Calculated properties

compound, symmetry, method, remark, E_form [eV/atom], experiment
Sb6S4Se2Te3, Cm, PET-OMAD-S (machine-learned potential), doubtful: it includes the strain energy of another functional's geometry, -0.21, -
Rb4Ta3NbO12, Im-3m, HSE, -, -2.63, -
Al4AuCo2, Imm2, GGA-PBEsol, -, -0.28, -
PdMoTiTa, P4mm, HSE, doubtful: it includes the strain energy of another functional's geometry, -0.38, -
Ag2O, Imma, HSE, doubtful: it includes the strain energy of another functional's geometry, 0.01, "Ag2O (Pn-3m): formation enthalpy -31.1 kJ/mol, or -0.107 eV/atom (298.15 K)"
InAuPd, Imma, GGA-PBEsol, -, -0.29, -
MoAl, I41/amd, RPA@r2SCAN, -, -0.20, -
AgSb2F12, P-1, rVV10, -, -2.06, -
Al5N3PAs, C222, GGA-PBEsol, -, -0.83, -
HfMo3S6Te2, P3m1, rev-vdW-DF2, -, -0.89, -
PdMoSe4, P21/c, HSE, -, -0.28, -
Ba2GaSbO6, Fm-3m, r²SCAN, -, -2.48, -
Nb2Al2C3, C2/m, GGA-PBEsol, -, -0.04, -
Zr3CdC2, P63/mmc, MS-PBEl, doubtful: it includes the strain energy of another functional's geometry, -0.75, -
Al9Fe2, P21/c, HSE, doubtful: it includes the strain energy of another functional's geometry, -0.03, -
Pb3Zr3C4Ge2, Pmm2, PET-OMAD-S (machine-learned potential), -, 0.72, -
CsAs4N3O6, P6/mmm, r2SCAN+D3(BJ), -, -1.05, -
PtFe7, Cmmm, MACE-MPA-0 (machine-learned potential), -, 0.03, -
TiGaCu2S4, I-4, GGA-PBEsol, -, -0.70, -
CsRbHgTe, P4222, GGA-PBEsol, -, -0.73, -
Au6PdHf, C2, GGA-PBEsol, -, -0.29, -
In3Au4Mn, I4/mmm, r²SCAN, doubtful: it includes the strain energy of another functional's geometry, -0.17, -
ZrNi2Sn, Fm-3m, PET-OMat-S (machine-learned potential), -, -0.52, -
BiCuAu2, Fm-3m, PET-MAD-S 1.6 (machine-learned potential), -, 0.24, -